formula	space group	case	theory	remark	result
vacuum-separated HfO2 (-111) slab containing 6 cation layers and constructed from the monoclinic structure (space group P21/c)	-	2 H2O on each face, 2 Y_Hf + 1 V_O per 44 Å² cell, dopants in the subsurface cation layer	r²SCAN on r²SCAN+rVV10 geometries	the same calculation in r2SCAN+rVV10 missed its lab check	segregation energy from the film's middle (negative if favorable) -0.201 eV per Y
bare (0001) face of beta-Si3N4	-	F atom (in C4F5; bonded to C, and to Si of the surface) of reacted octafluorocyclobutane (split into C4F5 (on N and Si) and 3 × F (on Si)), adsorption density 0.67 nm⁻²	r²SCAN ΔSCF on r²SCAN+rVV10 geometries	not checked against measurements; the surface is metastable, as it has a lower form; other products may be lower	core-level F 1s binding-energy shift (relative to F bonded to C in gaseous C4F8) -1.18 eV; initial-state part of the F 1s shift (relative to F bonded to C in gaseous C4F8) 1.12 eV; final-state (screening) part of the F 1s shift (relative to F bonded to C in gaseous C4F8) -2.30 eV
sapphire (aluminum oxide)	-	Be_Al, charge +2, spin 3/2, about C3 symmetry, nucleus: Al with 6 O at 1.83 to 2.00 Å, 2.0 Å from the atom with the most spin	PBEsol on HSE06 geometries	-	quadrupole coupling eQVzz/h of ²⁷Al 5.66 MHz; net spin on the atom (in its Voronoi cell) -0.012 electrons
sinoite (disilicon dinitride oxide)	-	C_N-P_Si associate, charge -1, spin 1/2, about C1 symmetry, nucleus: P with 1 C at 1.71 Å, 1 O at 1.74 Å and 2 N at 1.74 to 1.86 Å, part of the defect and with the most spin	r²SCAN on HSE06 geometries	this charge is never the stable one	net spin on the atom (in its Voronoi cell) 0.457 electrons
amorphous phase of In-Ga-Zn-O with 1:3:6 cation stoichiometry	-	Zn atom (bonded to 4 O; 2.57 Å from the defect) at interstitial H (charge +1; as a hydroxyl; nearest metals Ga at 2.4 Å, Zn at 2.6 Å, Zn at 2.6 Å, Ga at 2.8 Å and Zn at 3.1 Å)	DFT-r2SCAN	not checked against measurements; a learned potential made the glass; without the cell's charged background, about 0.2 eV higher per unit of positive charge; with the core hole its sign may differ	initial-state Zn 1s binding-energy shift (relative to its element's mean in the defect-free film) -0.03 eV; initial-state Zn 1s binding-energy shift (relative to the same atom without the defect) -0.07 eV
monoclinic zirconium dioxide	P21/c	Hf_Zr-O_i associate, charge -2, atom: Hf with 7 O at 2.04 to 2.33 Å, part of the defect	DFT-r2SCAN	-	Bader charge of Hf (ground state) 2.62 e
near-interface Ga dangling bond (3 × N back bonds) with SH added, SiO2 on polar GaN faces	-	d = 0.6 Å into GaN, interface 1: Ga-polar GaN(0001)/SiO2	DFT-r2SCAN	one site in one model; a lower structure may be missing; the passivant also bonds to other atoms; a nearby site is lower; a lower state of another sort isn't counted; its depth differs with its charge; the same calculation in HSE06 missed its lab check	transition level above valence band of GaN (+2/0) 0.03 eV
the reaction Ni(Me-amd)2* + H* → Ni(Me-amd)* + HMe-amd* on Al-terminated NiAl(100)	-	HMe-amd: N,N'-dimethylacetamidine, Me-amd: N,N'-dimethylacetamidinate	rev-vdW-DF2	a lower path, on which other bonds change too, may exist; the barrier may be far too high, as the path may not begin at the reactant's lowest pose	Ni-N distance in the transition state (breaking bond) 2.03 Å; N-H distance in the transition state (forming bond) 1.45 Å; magnitude of the transition state's imaginary frequency (rigid slab) 923 cm-1; net Bader charge on the adsorbate in the transition state -3.19 e; zero-point correction to the forward barrier 0.01 eV
HfAl3	I4/mmm	O_i-V_Hf associate, Strukturbericht D0_22	r²SCAN + defect scattering theory	not checked against measurements	residual resistivity in the dilute limit (averaged over directions) 36.2 μΩ cm per at.%; residual resistivity in the dilute limit (along a) 32.6 μΩ cm per at.%; residual resistivity in the dilute limit (along c) 43.5 μΩ cm per at.%
amorphous In-Zn mixed oxide with a molar In-to-Zn ratio of 5:1	-	In atom (bonded to 5 O; 2.51 Å from the defect) at interstitial H (charge -1; as a hydroxyl; nearest metals In at 2.5 Å, In at 2.6 Å, In at 2.6 Å, In at 2.8 Å and In at 2.9 Å)	LAK on r²SCAN geometries	such values missed their lab check, which had only other elements; a learned potential made the glass; it may ionize in a larger cell; metals trap two of the electrons, and in HSE06 such forms are almost never as stable as charge +1	quadrupole coupling C_Q of ¹¹⁵In -254 MHz
amorphous In-Zn mixed oxide with a molar In-to-Zn ratio of 1:2	-	Zn atom (neighbours O at 1.95, 1.97, 2.01 and 2.03 Å; nearest metal Zn at 3.06 Å), undefected host, quenched structure no. 6	HSE06 ΔSCF on r²SCAN geometries	not checked against measurements; a learned potential made the glass	core-level Zn 2p binding-energy shift (relative to its element's mean in the defect-free film) -0.01 eV
(2×2)-O/Ir(111), 0.25 ML in fcc hollow sites	-	band of the C-H stretch of CH2 bonded to two C (the 3rd highest in wavenumber of 3 such; one mode per cell) at the reacting site after the step Ru(EtCp)2 → C14H17Ru* + H* (Ru(EtCp)2 dissociates at a C-H bond of an ethyl's CH3), A_cell = 1.0 nm²	DFT-PBEsol	such values missed their lab check in r2SCAN+rVV10; the product may have lower forms	harmonic wavenumber 2736 cm-1
ZnTe (F-43m) at a substitutional As doping level of 5.6×10²⁰ cm⁻³ (Te-site dopant fraction x = 3.12%)	-	ordered neutral dopants, r2SCAN+rVV10 lattice parameters of the pristine host, spin-orbit coupling neglected	DFT-r2SCAN	the same calculation in HSE06 missed its lab check	rise of the absorption edge (undoped host with as many holes in rigid bands) 0.290 eV; optical effective mass (undoped host with as many holes in rigid bands) 0.522 m_e; unscreened plasma energy (undoped host with as many holes in rigid bands) 1.21 eV
HBr on Ge(100)-(2×1) bearing a SH–H pair on every dimer in the same-side (non-alternating) arrangement along the row	-	molecular adsorbate, areal density 0.78 nm⁻²	ωB97M-V//r²SCAN+rVV10	not checked against measurements	adsorption energy (negative if bound) -0.22 eV
perovskite SrTiO3 with 4 Ba for Sr in 8 formula units	-	one quasi-random cell, (110) film clamped to the lattice of SrRuO3, space group Ama2, pseudocubic axes a ≤ b	DFT (LDA)	not checked against measurements; functionals give different space groups; for one orientation of the dopants; the cell is polar, so this may be a frozen ferroelectric's response; omits the quantum motion that keeps real SrTiO3 non-polar; includes local shifts around the defects	ionic polarization from formal charges 11.4 μC/cm²
GaN(0001), with three F for every four top Ga atoms	-	ligand transfer F* + SiCl4 → Cl* + SiFCl3, which hands Cl to a top Ga atom (originally bonded to 3 N and 3 F), 1.40 nm² cell	r²SCAN+rVV10	this method missed its lab check on barriers; a higher saddle may lie on the way; a lower path may exist; other bonds change too; the polar slab has an unscreened field	activation barrier (from the adsorbed state) 0.14 eV; transition-state energy (relative to the separated reactants) -0.84 eV; reverse barrier (from the adsorbed products) 0.97 eV; overall barrier (largest rise from any state to a later one, desorption included) 0.98 eV